Calculated properties

V2Cu2AlIn [P4mm], 1/1 superlattice
functional: DFT-PBEsol
calculated band gap Eg: 0.00 eV

HfTiBr6 [P-31m]
functional: HSE06+D3(BJ)
remark: doubtful: it includes the strain energy of another functional's geometry
formation enthalpy: -1.68 eV per atom

IrRhSi2 [Pmn21], 2/2 superlattice
functional: PET-OMat-S (machine-learned potential)
formation enthalpy: -0.75 eV per atom

Sr2La2LiCuS2Te4 [C2/m], 2/2 superlattice
functional: DFT-r2SCAN
Li–neighbour distance averaged over the 4 closest atoms: 2.648 angstrom
Cu–neighbour distance averaged over the 4 closest atoms: 2.596 angstrom

YNiPtB2C [Cmme], 1 + 1 superlattice
functional: DFT-r2SCAN
average volume per atom: 11.8 A^3/atom

Ca2HfTiSb4 [P21/m], 2/2 superlattice
functional: PET-OMat-S (machine-learned potential)
bulk modulus B0: 54 GPa

AgAsS [Pnma]
functional: DFT-r2SCAN
ρ: 5.087 g/cm³
mean nearest-neighbour distance: 2.325 angstrom
cell length a: 12.02 angstrom
cell length b: 3.866 angstrom
unit cell dimension c: 6.034 angstrom
Ag–neighbour distance averaged over the 4 closest atoms: 2.556 angstrom

ZrVPt4Ga2 [P-6m2], 1/1 superlattice
functional: DFT-PBEsol
formation enthalpy: -0.73 eV per atom